Formula, Symmetry, System, Functional, Remark, Result
SnCuO2, No. 12, -, rMS-RPBEl, -, highest spin moment of any atom 0.584 μ_B
Ta5Sc, No. 8, at 1 GPa, optB88-vdW, -, volume 18.8 Å³/atom
Tl3Na2RbI6, No. 12, -, PBEsol, -, formation energy from the elements -1.10 eV atom⁻¹
Nb3MoRu2, P4/mmm, +2% biaxial strain in the (001) plane, HSE06, -, theoretical VBM–CBM gap 0.00 eV
Rb2Ag2TiSe4, C222, -, PBEsol, -, directional harmonic mean hole mass ⟨1/mh*⟩⁻¹ 0.688 m_e; median photon energy of the optical transitions 4.360 eV
Al2TaNbO8, Cm, -, SevenNet-0+D3(BJ) (machine-learned potential), without LO-TO splitting, ω_max(Γ) 923 cm^-1
LiCsTeBr4Cl2, No. 5, at 2 GPa, GLLB-SC, -, electron effective mass 1.27 m_e
Mg5Cu, No. 123, -, optB88-vdW, doubtful, N(E) within ~0.2 eV of EF 0.377 states/eV per atom